Computed values

[DFT (PBEsol)] In3BSb4 (space group R-3m), pressurized to 6 GPa: D(E) averaged from about 0.2 eV below to about 0.2 eV above EF = 0.489 states/eV per atom